First-principles data

SrAuZn3 (I4mm) | r²SCAN+SOC | electronic DOS in a window of about ±0.4 eV centered on the Fermi energy: 0.468 states/eV per atom
CoPTe(010) slab (P21/c, no. 14), film thickness 11.5 Å | DFT (LDA) | workfunction: 4.99 eV
manganese ruthenium iridium germanide (MnRuIrGe) (F-43m, no. 216), neutral Ru vacancy defect, 32 atoms/cell | DFT-PBEsol | electronic DOS in a window of about ±0.4 eV centered on the Fermi energy: 0.505 states/eV per atom | electron spin polarization in an energy window around E_F: 86.86 % | total spin moment m_s of the cell: 30.06 μ_B | maximum local spin moment: 3.463 μ_B
Fe-Pt-Ni compound Fe3Pt4Ni2 (C2/m, no. 12), (001) surface, film thickness 7.6 Å | HSE12s (remark: doubtful: it includes the strain energy of another functional's geometry) | E_surf: 1.70 J m⁻²
palladium zinc boride (Pd6Zn2B) (Fm-3m, no. 225), (111) surface, film thickness 4.6 Å | DFT-PBEsol | workfunction: 5.13 eV
Nb-Co-Al compound Nb3Co8Al (P3m1, no. 156) | DFT-r2SCAN | electronic DOS in a window of about ±0.4 eV centered on the Fermi energy: 1.059 states/eV per atom | electron spin polarization in an energy window around E_F: -29.81 % | maximum local spin moment: 1.784 μ_B
scheelite-type CaMoO4 (I41/a), (001) surface, 11.3 Å film | HSE06@PBE | VBM depth below vacuum: 8.56 eV
ordered TaW0.5Mo0.5(110) slab (P4mm, no. 99), film thickness 9.0 Å | DFT (LDA) | electronic DOS in a window of about ±0.2 eV centered on the Fermi energy: 0.936 states/eV per atom